At the DFT-HSE06 level, Re on Al's site in wurtzite AlN in P63mc (charge -1, spin 5/2, about C3v symmetry, nucleus: Al with 4 N at 1.88 to 1.90 Å, 5.3 Å from the atom with the most spin, mean of 6 alike) (remark: the isotropic part lacks core polarization) shows an isotropic component of the aluminum-27 hyperfine interaction of 1.42 MHz and a b(²⁷Al) = (A$_{∥}$ − A$_{iso}$)/2 of 0.19 MHz.